formula  symmetry  system  method  out-of-plane strain ε⊥ for the (0001) orientation [%]
Cu2SSe  P3m1  -1% biaxial strain in the (0001) plane  DFT-PBEsol  0.557